According to PET-MAD-S 1.6 (machine-learned potential), a neutral Al-on-As antisite (AlAs) (site 1 of 2) in Al2In2NAs3 (Amm2, #38) (32-atom cell, from the pure elements) has an energy of formation of 2.13 eV. According to DFT (LDA), a (100) slab of AgMoZr6 (C2/m, #12) (11.6 Å film) (remark: doubtful: it includes the strain energy of another functional's geometry) has an E_surf of 1.80 J m-2. At the DFT (LDA) level, a (10-10) slab of Ni3Pt (R-3m, #166) (6.8 Å film) shows a workfunction of 5.22 eV. At the DFT-PBEsol level, an Ag atom occupying a Pd lattice site (AgPd) (12-fold site) in GaPd5Mn (P4/mmm, #123) (1 in 20) shows a substitution energy E_sub of 0.10 eV. According to DFT (LDA), a (11-20) slab of In4HgP4S (R3m, #160) (4.2 Å film) has an ionization energy of 5.52 eV. According to DFT-PBEsol, a Zr atom occupying a Hf lattice site (ZrHf) (next to 4 C and 1 N) in Hf8C4N3 (C2/m, #12) (1 in 16) has an electronic DOS in a window of about ±0.4 eV centered on the Fermi energy of 0.245 states/eV per atom. According to DFT-HSE06, AlSc4N3 (P6_3/mmc, #194) has an electronic DOS in a window of about ±0.4 eV centered on the Fermi energy of 0.181 states/eV per atom. According to DFT-r2SCAN, a (001) slab of NaAsS2 (C2/c, #15) (5.5 Å film) has an E_surf of 0.13 J m-2.